Computed values

crystal & system & theory & remark & result \\
\hline
gaseous NbFCl⁺ & triplet, cation of: chlorofluoroniobium & r²SCAN-D4//ωB97X-D3(BJ) & the singlet is spin-contaminated, so the true gap is probably about twice this & E_el(S = 0) − E_el(S = 1) 0.18 eV \\
chlorine interstitial defect in amorphous In-Ga-Zn oxide of metal composition In:Ga:Zn = 1:4:1 & site that at charge -1 holds Cl as chloride bridging one Ga cation at 2.40 Å and two In cations at 2.63 and 2.91 Å, Fermi energy at the conduction band bottom, half of one Cl2 molecule as reference & DFT-r2SCAN & a learned potential made the glass; not checked against measurements; one site in one model & E^f (q = -1) -0.95 eV \\
non-crystalline SiO2 carrying 4.1 OH per nm² of surface & C atom (in C4H12N, which has no bond to the surface; bonded to 3 H and C; one of 3 alike) of reacted tBuNH2 (turned into C4H12N (with H from the slab, with no bond to the surface)), surface concentration Γ = 0.69 nm⁻² & PBEsol ΔSCF on r²SCAN+rVV10 geometries & its lab check passed, but had no case like this; one small patch, and a learned potential made the glass; the surface is metastable, as it has a lower form; other products may be lower & C 1s core ionization energy (relative to the vacuum level of the surface with no adsorbate, calibrated using one experimental peak) 290.71 eV \\
P at the coincidence interface between Ru(0001) and β-Si3N4(0001) & solute at the most compressed of the Ru sites, 1.58 nm² of interface per solute, matching 25:3 surface unit cells, rotated 30°, Si3N4 at 2.6% and 2.6% strain & DFT-r2SCAN & not checked against measurements; an idealized interface, with no sites tried inside the Si3N4 & energy change on moving the solute from a substitutional site in bulk Ru to the segregation site -0.44 eV \\
hydroxylated monoclinic ZrO2 (-111) surface with a bridging OH density of 4.5 nm⁻² & reaction O-H* + MoCp2H2 → O-MoH2(C5H5)* + CpH (MoCp2H2 = bis(cyclopentadienyl)dihydridomolybdenum), cell footprint 1.33 nm² & r²SCAN+rVV10 & this method missed its lab check on barriers; includes a rearrangement of the surface & activation barrier from the adsorbed state 1.57 eV \\
Gd in place of Hf at the 180° domain wall on (100) in polar orthorhombic (Pca21) HfO2 & with the tetragonal pattern kept and the polar layers in register, charge -1, defect at (0, 0, 0) of the non-polar parent's cell, one defect per 51 Å² of wall, wall moving with oxygen staying in its cation tetrahedron & r²SCAN on r²SCAN+rVV10 geometries & not checked against measurements; depends on the cell's width & domain-wall motion barrier without the defect, for the same wall area 0.321 eV \\
gaseous CHF2CHF2⁺ & doublet, cation of: 1,1,2,2-tetrafluoroethane & ωB97X-D3(BJ) & - & ZPE correction 1.191 eV; harmonic wavenumber of the lowest-frequency vibration 41 cm-1; highest harmonic vibrational frequency 3117 cm-1 \\
breaking of the Si-O bond of Si(OH)F2-OH with HF as the aqueous etchant & 3 additional explicit H₂O, etchant at 1 mol L⁻¹, associative reaction path & B3LYP-D4/C-PCM & this method missed its lab check & G(top) − G(bottom) at 25 °C for the two points that set the ωB97M-V barrier 30.4 kJ/mol \\